Calculated properties

strained cells' levels (r²SCAN, without spin-orbit coupling) predicts that half-Heusler ScRhTe (temperature: 600, bands: hse06, carriers: holes, doping: 19) has a valence-band deformation potential of 1.6 eV.
strained cells' levels (r²SCAN, without spin-orbit coupling) gives tetragonal CuBe2GaTe4 (copper beryllium gallium telluride) in I-4, #82 (temperature: 300, bands: hse06, carriers: holes, doping: 19) a valence-band deformation potential of 1.5 eV.
strained cells' levels (r²SCAN, without spin-orbit coupling) gives cubic Mg3ZnTe4 (magnesium zinc telluride) in P-43m, #215 a valence-band deformation potential of 1.2 eV.
strained cells' levels (r²SCAN, without spin-orbit coupling) predicts that pyrite-type MgSe2 has a valence-band deformation potential of 1.4 eV.